Formula & Theory & Remark & Result \\
\hline
amorphous Se$_{0.79}$Ge$_{0.21}$ & r2SCAN+rVV10 & a learned potential made the glass & mass density 4.176 g cm⁻³; modulus of elasticity in tension 13.7 GPa; mean number of nearest neighbours 2.42; mean nearest-neighbour bond distance 2.375 angstrom; E$_{form}$ -0.104 eV atom⁻¹ \\
amorphous Si$_{0.94}$Ti$_{0.06}$O$_x$ & a learned potential & - & mass density 2.211 g cm⁻³; atomic number density ρ$_0$ 65.20 atoms/nm³; average coordination number of the cations 4.006 \\
amorphous Zr70Mo15W15 & r2SCAN meta-GGA & a learned potential made the glass & mass density 8.369 g cm⁻³; mean number of nearest neighbours 12.5; mean nearest-neighbour bond distance 3.115 angstrom; E$_{form}$ 0.162 eV atom⁻¹ \\
amorphous Si$_{0.5}$B$_{0.45}$Zr$_{0.05}$O$_{1.78}$ & r2SCAN+rVV10 & a learned potential made the glass & mass density 2.250 g cm⁻³; modulus of elasticity in tension 47.8 GPa; average coordination number of the cations 3.59; mean nearest-neighbour bond distance 1.550 angstrom; E$_{form}$ -2.82 eV atom⁻¹ \\
amorphous Mo-B-Ti (40 at.% B and 10 at.% Ti, balance Mo) & r2SCAN meta-GGA & a learned potential made the glass & mass density 7.942 g cm⁻³; mean number of nearest neighbours 11.5; mean nearest-neighbour bond distance 2.578 angstrom; E$_{form}$ -0.194 eV atom⁻¹ \\
amorphous Si69B31 oxynitride with 15% N & r2SCAN+rVV10 & a learned potential made the glass & mass density 2.098 g cm⁻³; modulus of elasticity in tension 54.4 GPa; average coordination number of the cations 3.64; mean nearest-neighbour bond distance 1.578 angstrom; E$_{form}$ -2.50 eV atom⁻¹ \\
amorphous Se-Sb-In-Te (30 at.% Sb, 10 at.% In and 10 at.% Te, balance Se) & r2SCAN+rVV10 & a learned potential made the glass & mass density 5.376 g cm⁻³; modulus of elasticity in tension 20.8 GPa; mean number of nearest neighbours 2.86; mean nearest-neighbour bond distance 2.704 angstrom; E$_{form}$ -0.250 eV atom⁻¹ \\
amorphous Se$_{0.5}$Te$_{0.36}$Ge$_{0.14}$ & r2SCAN+rVV10 & a learned potential made the glass & mass density 4.809 g cm⁻³; modulus of elasticity in tension 15.6 GPa; mean number of nearest neighbours 2.33; mean nearest-neighbour bond distance 2.516 angstrom; E$_{form}$ -0.0252 eV atom⁻¹ \\
amorphous S$_{0.45}$As$_{0.4}$Ga$_{0.15}$ & a learned potential & - & mass density 3.577 g cm⁻³; atomic number density ρ$_0$ 39.27 atoms/nm³; mean number of nearest neighbours per atom 2.783 \\
amorphous B61Y39 oxide & r2SCAN+rVV10 & a learned potential made the glass & mass density 3.666 g cm⁻³; modulus of elasticity in tension 81.8 GPa; average coordination number of the cations 4.62; mean nearest-neighbour bond distance 1.941 angstrom; E$_{form}$ -3.13 eV atom⁻¹ \\
amorphous Al50Si50 oxide & r2SCAN+rVV10 & a learned potential made the glass & mass density 2.562 g cm⁻³; modulus of elasticity in tension 86.5 GPa; average coordination number of the cations 4.17; mean nearest-neighbour bond distance 1.713 angstrom; E$_{form}$ -3.04 eV atom⁻¹ \\
amorphous Si81Ta19 oxynitride with 30% N & a learned potential & - & mass density 3.629 g cm⁻³; atomic number density ρ$_0$ 72.33 atoms/nm³; average coordination number of the cations 4.183 \\